Task: estimate the r2SCAN+rVV10 result for the potassium promethium erbium telluride K3PmEr2Te6 (#12).
Answer: average volume per atom 35.0 Å3/atom

Q: What does r²SCAN give for the Cr-Mn-Ni compound CrMn2Ni (#123)?
A: The mean imaginary part of the interband dielectric function from 800 to 2500 nm is 21.